First-principles data

With HSE06 hybrid DFT, we obtain for Na on Sc's site in cubic Sc2O3 (space group Ia-3) (on the 8a site with 6 O neighbours at a mean 2.12 Å) (remark: this charge state isn't settled) a nearest-neighbour Na–O distance, charge state +4 of 2.10 Å and a Na off-site displacement, q = +4 of 0.88 Å.